Simulation summary

According to GGA-PBEsol, the band of the Si-N stretch of NH2 bonded to Si (mixed with the motion of the slab's own bonds; 2 modes per cell) at the reacting site after the step N-H* + RuCp2 → N-Ru(C5H5)* + CpH on β-Si3N4(0001) surface terminated with 6.0 NH2 and 6.0 NH per nm² (1.5 nm² cell) (remark: not checked against measurements; the product may have lower forms) has an integrated IR absorption intensity per cell, polarised along the surface normal of 8.6 km/mol.
At the r2SCAN+rVV10 level, the band of the antisymmetric Mo-O stretch of O bonded to two Hf and Mo (mixed with the symmetric Hf-O stretch of O bonded to two Hf and Mo; the lower in wavenumber of 2 such; one mode per cell) at the reacting site after the step O-H* + O-MoO2Cl* → (O)2MoO2* + HCl (earlier: MoO2Cl2 binds at O-H and loses Cl as HCl) on hydroxylated monoclinic HfO2(001) slab carrying 7.6 bridging OH groups per square nanometer (1.1 nm² cell) (remark: not checked against measurements; the product may have lower forms; less sure, as it couples to atoms that were held) shows an integrated IR absorption intensity per cell, polarised along the surface normal of 4.1 km/mol.
At the r2SCAN+rVV10 level, the band of the skeletal bend at CH bonded to two C and two Mo (the lower in wavenumber of 2 such; 2 modes per cell) at the reacting site before the step C5H5* → C5H4* + H* (earlier: Cp is adsorbed alone) on Mo(110) (clean) (1.1 nm² cell) (remark: not checked against measurements) shows an integrated IR absorption intensity per cell, polarised along the surface normal of 0.0 km/mol.
According to GGA-PBEsol, the band of the umbrella of CH3 bonded to Ga (2 modes per cell) at the reacting site after the step Ga(CH3)3(g) → Ga(CH3)2* + CH3* (at two bonded surface atoms (bare Si and bare Si)) on (110)-oriented silicon with hydrogen surface termination outside the reaction site (1.3 nm² cell) (remark: not checked against measurements; the product may have lower forms) has an integrated IR absorption intensity per cell, polarised along the surface normal of 2.6 km/mol.
According to rev-vdW-DF2, the band of the Mo-C stretch of CH2 bonded to C and Mo (one mode per cell) at the reacting site after the step O-MoCl4* + AlEt3 → O-MoEtCl3* + AlEt2Cl (earlier: MoCl5 binds at O-H and loses Cl as HCl) on low-cristobalite SiO2(101) (single-silanol coverage: 4.9 nm⁻²) (1.6 nm² cell) (remark: not checked against measurements; the product may have lower forms) has an integrated IR absorption intensity per cell, polarised along the surface normal of 3.4 km/mol.
At the r2SCAN+rVV10 level, the band of the antisymmetric C-H stretch of CH3 bonded to N (the highest in wavenumber of 3 such; 2 modes per cell) at the reacting site after the step Ti(NMe2)4 → Ti(NMe2)3* + NMe2* on Ir(111) (clean) (1.0 nm² cell) (remark: not checked against measurements; the product may have lower forms) shows an integrated IR absorption intensity per cell, polarised along the surface normal of 0.4 km/mol.
At the rev-vdW-DF2 level, the band of the O-H stretch of weakly hydrogen-bonded OH bonded to Ga and In (one mode per cell) at the reacting site after the step O-H* + SiH3(NiPr2) → O-SiH3* + HNiPr2 on a-InGaZnO4 surface at a coverage of 6.9 OH/nm² (1.2 nm² cell) (remark: not checked against measurements; one small patch, and a learned potential made the glass; the product may have lower forms) shows an integrated IR absorption intensity per cell, polarised along the surface normal of 49 km/mol.
According to rev-vdW-DF2, the band of the antisymmetric C-H stretch of CH3 bonded to C (2 modes per cell) at the reacting site after the step Ge-H* + Hf(NEtMe)4 → Ge-NEtMe* + HfH(NEtMe)3 on H-terminated Ge(100)-(2×1) (one H per dimer atom) (1.3 nm² cell) (remark: not checked against measurements; the product may have lower forms) has an integrated IR absorption intensity per cell, polarised along the surface normal of 9.3 km/mol.
At the GGA-PBEsol level, the band of the scissor of NH2 bonded to Ga (4 modes per cell) at the reacting site before the step N-H* + HfCl4 → N-HfCl3* + HCl on GaN(10-10), with one NH2 on each top Ga and one H on each top N (1.0 nm² cell) (remark: not checked against measurements) shows an integrated IR absorption intensity per cell, polarised along the surface normal of 38 km/mol.
According to r2SCAN+rVV10, the band of the bend of OH bonded to two Al (the 3rd highest in wavenumber of 4 such; one mode per cell) at the reacting site after the step O-H* + MoF6 → O-MoF5* + HF on hydroxylated α-Al2O3(0001), with 15.3 bridging OH per nm² (1.4 nm² cell) (remark: not checked against measurements; the product may have lower forms) has an integrated IR absorption intensity per cell, polarised along the surface normal of 17 km/mol.
At the rev-vdW-DF2 level, the band of the antisymmetric Hf-N stretch of NH2 bonded to Hf (2 modes per cell) at the reacting site before the step N-H* + N-Hf(NH2)3* → (N)2Hf(NH2)2* + NH3 (earlier: HfCl4 binds at N-H and loses Cl as HCl, then NH3 replaces the grafted group's Cl with NH2, releasing HCl (three times)) on AlN(10-10), with one NH2 on each top Al and one H on each top N (0.9 nm² cell) (remark: not checked against measurements; less sure, as it couples to atoms that were held) shows an integrated IR absorption intensity per cell, polarised along the surface normal of 12 km/mol.